* gas-phase dissociation NbF5(C2H4)⁺ (in loosely held pieces) → NbF4(C2H4)⁺ + F: ωB97M-V//ωB97X-D3(BJ) (remark: not checked against measurements; DFT may falsely share the charge between the ion's pieces) energy change on dissociation at 0 K 2.76 eV
* gas-phase bond cleavage in PtCl(CO)2⁻ yielding Pt(CO)2 + Cl⁻: ωB97M-V//ωB97X-D3(BJ) (remark: not checked against measurements) energy change on dissociation at 0 K 1.54 eV
* gas-phase dissociation GaMe2(GeH3)⁻ → GaMe(GeH3) + CH3⁻: ωB97M-V//ωB97X-D3(BJ) (remark: not checked against measurements) energy change on dissociation at 0 K 3.51 eV
* gas-phase dissociation Ta(NtBu)F2⁻ → TaF2⁻ + NtBu: ωB97M-V//ωB97X-D3(BJ) (remark: not checked against measurements; a ground state's spin is unsure) energy change on dissociation at 0 K 5.88 eV
* gas-phase dissociation C3F8⁺ → i-C3F7 + F⁺, parent molecule: octafluoropropane: ωB97M-V//ωB97X-D3(BJ) (remark: not checked against measurements) energy change on dissociation at 0 K 10.23 eV
* gas-phase dissociation Pd(acac)⁺ → Pd⁺ + acac, acac: acetylacetonato: ωB97M-V//ωB97X-D3(BJ) (remark: not checked against measurements) energy change on dissociation at 0 K 3.01 eV
* removal of one neutral chlorine atom from OsO2Cl2⁺ in vacuum to leave OsO2Cl⁺: ωB97M-V//ωB97X-D3(BJ) (remark: not checked against measurements) energy change on dissociation at 0 K 2.55 eV
* the gas-phase dissociation RhCp(CO)(CNMe)⁺ → RhCp(CNMe) + CO⁺, CNMe: methyl isocyanide: ωB97M-V//ωB97X-D3(BJ) (remark: not checked against measurements; a ground state's spin is unsure) energy change on dissociation at 0 K 10.00 eV
* gas-phase dissociation Rh(MeCp)(CO)2⁻ → Rh(CO)2 + MeCp⁻: ωB97M-V//ωB97X-D3(BJ) (remark: not checked against measurements) energy change on dissociation at 0 K 2.52 eV
* the gas-phase dissociation TaCl2Br2⁻ → TaCl2Br⁻ + Br: ωB97M-V//ωB97X-D3(BJ) (remark: not checked against measurements) energy change on dissociation at 0 K 4.25 eV
* C2F3⁻(g) → CF2(g) + CF⁻(g), parent molecule: trifluorovinyl radical: ωB97M-V//ωB97X-D3(BJ) (remark: not checked against measurements) energy change on dissociation at 0 K 4.64 eV
* the gas-phase dissociation TaCl2Br2⁻ → TaClBr2⁻ + Cl: ωB97M-V//ωB97X-D3(BJ) (remark: not checked against measurements) energy change on dissociation at 0 K 4.92 eV
* gas-phase dissociation Bi(vinyl)2⁻ → Bi(vinyl) + C2H3⁻: ωB97M-V//ωB97X-D3(BJ) (remark: not checked against measurements) energy change on dissociation at 0 K 2.76 eV
* H atom loss from gas-phase GeH3Cl⁻ to give GeH2Cl⁻: ωB97M-V//ωB97X-D3(BJ) (remark: not checked against measurements) energy change on dissociation at 0 K 1.31 eV
* gas-phase dissociation Mo(cod)(CO)4⁺ → Mo(cod)(CO)3 + CO⁺, cod: 1,5-cyclooctadiene: ωB97M-V//ωB97X-D3(BJ) (remark: not checked against measurements; far from the other functionals) energy change on dissociation at 0 K 8.94 eV
* gas-phase bond cleavage in SiF2I⁻ yielding SiFI + F⁻: ωB97M-V//ωB97X-D3(BJ) (remark: not checked against measurements) energy change on dissociation at 0 K 4.18 eV
* gas-phase dissociation Cu(acac)(CO)⁺ → Cu(CO) + acac⁺ (rearranged), acac: acetylacetonato: ωB97M-V//ωB97X-D3(BJ) (remark: not checked against measurements) energy change on dissociation at 0 K 4.91 eV
* the gas-phase dissociation SnMe3(SMe)⁻ → SnMe3⁻ + SMe: ωB97M-V//ωB97X-D3(BJ) (remark: not checked against measurements; the ion is at best metastable) energy change on dissociation at 0 K 1.39 eV
* gas-phase dissociation Ir(EtCp)(C2H4)2⁺ → Ir(C2H4)2 + EtCp⁺: ωB97M-V//ωB97X-D3(BJ) (remark: not checked against measurements; a ground state's spin is unsure) energy change on dissociation at 0 K 4.88 eV
* the gas-phase dissociation CF3SO3H⁻ (in loosely held pieces) → SO2(OH)⁻ + CF3, parent molecule: trifluoromethanesulfonic acid: ωB97M-V//ωB97X-D3(BJ) (remark: not checked against measurements) energy change on dissociation at 0 K 1.32 eV
* removal of one neutral hydrogen atom from GeHBr⁺ in vacuum to leave GeBr⁺: ωB97M-V//ωB97X-D3(BJ) (remark: not checked against measurements) energy change on dissociation at 0 K 0.81 eV
* removal of one neutral bromine atom from MnBr2⁺ in vacuum to leave MnBr⁺: ωB97M-V//ωB97X-D3(BJ) (remark: not checked against measurements; spin-contaminated) energy change on dissociation at 0 K 1.32 eV
* the gas-phase dissociation SiCl(NMe2)⁺ → SiCl + NMe2⁺: ωB97M-V//ωB97X-D3(BJ) (remark: not checked against measurements; a ground state's spin is unsure; the ion is taken intact, though it has a lower isomer) energy change on dissociation at 0 K 4.25 eV
* the gas-phase dissociation CHF2Cl⁻ (in loosely held pieces) → CF2Cl⁻ + H: ωB97M-V//ωB97X-D3(BJ) (remark: not checked against measurements) energy change on dissociation at 0 K 2.67 eV